Calculated properties

Q: What does r2SCAN give for Pt<sub>5</sub>NiSc<sub>6</sub> in Cmmm?
A: The width of hyperbolic range is 0.00 eV and the mean interband ε2 from 800 to 2500 nm is 11.

Q: What does r2SCAN give for PdCa<sub>2</sub>Ge in P2<sub>1</sub>/m?
A: The width of hyperbolic range is 0.06 eV and the mean interband ε2 from 800 to 2500 nm is 19.

Q: What does r2SCAN give for CuRh<sub>3</sub>Ca<sub>2</sub>Ge<sub>4</sub> in P-4m2?
A: The width of hyperbolic range is 0.00 eV and the mean interband ε2 from 800 to 2500 nm is 45.

Q: What does r2SCAN give for Al<sub>3</sub>IrTi<sub>2</sub> in P6<sub>3</sub>/mmc?
A: The width of hyperbolic range is 0.00 eV and the mean interband ε2 from 800 to 2500 nm is 37.

Q: What does r2SCAN give for PtPdMg<sub>3</sub> in Cmcm?
A: The width of hyperbolic range is 0.00 eV and the mean interband ε2 from 800 to 2500 nm is 36.

Task: estimate the r2SCAN result for AgZn4Al7 in P-3m1.
Answer: width of hyperbolic range 0.00 eV and mean interband ε2 from 800 to 2500 nm 89

Q: What does r2SCAN give for Ga<sub>3</sub>IrNb<sub>12</sub> in Pmmm?
A: The width of hyperbolic range is 0.00 eV and the mean interband ε2 from 800 to 2500 nm is 62.

Task: estimate the r2SCAN result for Al<sub>2</sub>AuPdTi<sub>2</sub> in P-6m2.
Answer: width of hyperbolic range 0.00 eV and mean interband ε2 from 800 to 2500 nm 30

Task: estimate the r2SCAN result for Sn<sub>5</sub>InMg<sub>6</sub> in Immm.
Answer: width of hyperbolic range 0.24 eV and mean interband ε2 from 800 to 2500 nm 25

Q: What does r2SCAN give for AlZn<sub>3</sub>Ca<sub>3</sub> in C2/m?
A: The width of hyperbolic range is 0.00 eV and the mean interband ε2 from 800 to 2500 nm is 42.

Task: estimate the r2SCAN result for AuSn3As2 in Immm.
Answer: width of hyperbolic range 0.00 eV and mean interband ε2 from 800 to 2500 nm 73

Q: What does r2SCAN give for Zn<sub>5</sub>Pd<sub>2</sub>La in Immm?
A: The width of hyperbolic range is 0.00 eV and the mean interband ε2 from 800 to 2500 nm is 54.

Task: estimate the r2SCAN result for GaNi<sub>3</sub>Ca<sub>4</sub> in Pmm2.
Answer: width of hyperbolic range 0.00 eV and mean interband ε2 from 800 to 2500 nm 28

Task: estimate the r2SCAN result for RhPt3Zn4 in P4/mmm.
Answer: width of hyperbolic range 0.00 eV and mean interband ε2 from 800 to 2500 nm 27

Task: estimate the r2SCAN result for InCa in Cmmm.
Answer: width of hyperbolic range 0.11 eV and mean interband ε2 from 800 to 2500 nm 26

Task: estimate the r2SCAN result for Au<sub>2</sub>YLaSi<sub>2</sub> in P-3m1.
Answer: width of hyperbolic range 0.00 eV and mean interband ε2 from 800 to 2500 nm 28

Q: What does r2SCAN give for La3Ni6Zn5 in Immm?
A: The width of hyperbolic range is 0.00 eV and the mean interband ε2 from 800 to 2500 nm is 40.

Q: What does r2SCAN give for CaRh3 in C2/m?
A: The width of hyperbolic range is 0.00 eV and the mean interband ε2 from 800 to 2500 nm is 64.

Task: estimate the r²SCAN+rVV10 result for Ba2Sb in I4/mmm.
Answer: width of hyperbolic range 0.27 eV and mean interband ε2 from 800 to 2500 nm 4.4

Task: estimate the r²SCAN+rVV10 result for BiGaIn in P2<sub>1</sub>/m.
Answer: width of hyperbolic range 0.00 eV and mean interband ε2 from 800 to 2500 nm 78

Task: estimate the r2SCAN result for SnTl<sub>2</sub>Ce in P4/mmm.
Answer: width of hyperbolic range 0.00 eV and mean interband ε2 from 800 to 2500 nm 51

Task: estimate the r2SCAN result for Zn<sub>3</sub>Cu<sub>7</sub>La<sub>2</sub> in P2/m.
Answer: width of hyperbolic range 0.00 eV and mean interband ε2 from 800 to 2500 nm 47

Task: estimate the r2SCAN result for PtRhLa<sub>3</sub> in P2<sub>1</sub>/m.
Answer: width of hyperbolic range 0.00 eV and mean interband ε2 from 800 to 2500 nm 40

Q: What does r2SCAN give for La2Ni5Cu5 in Pmmm?
A: The width of hyperbolic range is 0.00 eV and the mean interband ε2 from 800 to 2500 nm is 41.

Q: What does r2SCAN give for Ru<sub>2</sub>Nb<sub>3</sub>Ta in Cmmm?
A: The width of hyperbolic range is 0.00 eV and the mean interband ε2 from 800 to 2500 nm is 59.

Q: What does r2SCAN give for Sr2Pt2Cu in Immm?
A: The width of hyperbolic range is 0.00 eV and the mean interband ε2 from 800 to 2500 nm is 20.

Q: What does r2SCAN give for Ga<sub>2</sub>RuSc<sub>5</sub> in Pbam?
A: The width of hyperbolic range is 0.00 eV and the mean interband ε2 from 800 to 2500 nm is 39.

Task: estimate the r2SCAN result for Pd<sub>4</sub>MgSr<sub>2</sub>As<sub>3</sub> in P-4m2.
Answer: width of hyperbolic range 0.00 eV and mean interband ε2 from 800 to 2500 nm 26

Q: What does r2SCAN give for Mo<sub>6</sub>W<sub>3</sub>Nb<sub>2</sub> in C2/m?
A: The width of hyperbolic range is 0.00 eV and the mean interband ε2 from 800 to 2500 nm is 37.

Q: What does r2SCAN give for Ag<sub>4</sub>MgSb in C2/m?
A: The width of hyperbolic range is 0.00 eV and the mean interband ε2 from 800 to 2500 nm is 50.

Task: estimate the r2SCAN result for Sn<sub>4</sub>GaMg<sub>4</sub> in I4/mmm.
Answer: width of hyperbolic range 0.00 eV and mean interband ε2 from 800 to 2500 nm 81

Task: estimate the r2SCAN result for Ga<sub>6</sub>Ag<sub>2</sub>Sr in Immm.
Answer: width of hyperbolic range 0.00 eV and mean interband ε2 from 800 to 2500 nm 27